Simulation summary

At the PBEsol+D3(BJ) level, the (100) surface of Cd3Hg2SeTe4 in Imm2 (9.1 Å film) shows an ionisation energy of 5.2 eV.
According to LDA, the (11-20) surface of TaMoN2 in P-3m1 (8.6 Å film) has an E_vac − EF of 4.0 eV.
At the PBEsol level, tetragonal MnCoPt2Pd2Ni10 in I4/mmm shows a volume per atom of 12 Å^3/atom.
At the r2SCAN level, tetragonal CdSiN2 in I-42d shows a heat of formation of -0.7 eV atom⁻¹.
According to r2SCAN, orthorhombic ZnAl2O4 (zinc aluminate) in Cmcm has a CBM effective mass of 0.35 mₑ.
At the SevenNet-0+D3(BJ) (machine-learned potential) level, rhombohedral Mg4HfZrTi2O12 in R3 shows a Hill-averaged shear modulus GH of 74.00 GPa, a Hill Young's modulus EH of 193.2 GPa, an elastic stiffness coefficient c11 of 278.7 GPa, an elastic stiffness coefficient c12 of 129.6 GPa, an elastic stiffness coefficient c13 of 106.3 GPa and an elastic stiffness coefficient c33 of 250.9 GPa.
At the PBEsol level, a Pd-for-Au substitution (site 2 of 4) in tetragonal intermetallic Au9AgIn2 in P4/mmm (1 in 18) shows a density of states N(E) averaged over approximately EF ± 0.4 eV of 0.316 states/eV per atom.
At the r2SCAN level, the (100) surface of Ti2RuB2 in P4/mbm (8.7 Å film) shows a surface energy σ of 3.7 J m-2.
At the r2SCAN level, ZrMo3S7Cl in P1 (close pair) shows a density of states N(E) averaged over approximately EF ± 0.4 eV of 0.161 states/eV per atom.
According to AM05, a Ga-for-Ge substitution (6-fold site) in monoclinic SrGe2O5 in C2/c (1 in 8) (remark: doubtful: it includes the strain energy of another functional's geometry) has a substitution energy E_sub of 1.3 eV.
According to HSE06, a neutral vacancy on the Gd sublattice in cubic gadolinium copper antimonide (Gd3Cu3Sb4) in I-43d (40-atom cell) (remark: doubtful: the k-mesh, or the interpolation on it, may be too coarse) has a total magnetic moment per cell of 74 Bohr magnetons.
At the HSE06 level, cubic palladium thallium chloride (PdTl2Cl6) in Fm-3m shows a calculated bandgap of 2.3 eV.
According to PBEsol, HfCoNiIn in F-43m has a calculated bandgap of 0.0 eV.
According to HSE06, the (101) surface plane of tetragonal Zr6C2N in P42/mnm (9.5 Å film) has a calculated bandgap of 0.0 eV.
At the r2SCAN-L level, the (10-10) surface of Ti6InSb2 in P-62m (18.8 Å film) shows an E_vac − EF of 3.9 eV.
According to r2SCAN, ZrTiNi4Si12 in C2/m has a theoretical density of 4.551 g cm⁻³, an average nearest-neighbor distance of 2.390 Å, a lattice constant a of 7.551 Å, a lattice constant b of 10.69 Å, a c-axis length of 7.361 Å and an interaxial angle β in the conventional cell of 119.2 degrees.
At the TASK level, a neutral Ca interstitial in hexagonal calcium palladium oxide (CaPdO3) in P6322 (30-atom cell) shows a total magnetic moment per cell of 2 Bohr magnetons and a maximum local spin moment of 0.380 Bohr magnetons.
According to vdW-DF3-opt2, monoclinic Mg4Zr2AgAu3Ga4 in Pm has a density of states N(E) averaged over approximately EF ± 0.4 eV of 0.439 states/eV per atom.
At the rev-vdW-DF2 level, CrGaS3 in Cmc21 shows a heat of formation of -0.8 eV atom⁻¹.
According to PBEsol+DMFT, orthorhombic intermetallic MnFe3Co in Imm2 has a long-time d-shell moment in the paramagnet (maximum over sites) of 0.807 Bohr magnetons, a max. d-shell μ_inst of 2.211 Bohr magnetons and a m*/m_band of 1.958.
At the HISS level, the (10-10) surface of Mg2ScPd2 in P-3m1 (11.7 Å film) shows a density of states N(E) averaged over approximately EF ± 0.2 eV of 0.370 states/eV per atom.
At the PBEsol level, a neutral vacancy on the Zn sublattice (next to 4 Se) in rhombohedral Hg2Zn3Se4Te in R3m (40-atom cell, from the pure elements) shows a formation energy E_f of 2.6 eV.
At the r2SCAN level, tetragonal nickel antimonide (Ni3Sb) in I4/mmm shows a lattice constant a of 3.675 Å, a c-axis length of 14.91 Å, a theoretical density of 9.828 g cm⁻³, an average nearest-neighbor distance of 2.555 Å and a min. internuclear distance of 2.542 Å.
According to PET-OMat-S (machine-learned potential), Zn substituting for Sn (site 3 of 3) in Ca2Ag3AlSn4 in C222 (1 in 12) has a substitution energy E_sub of 0.2 eV.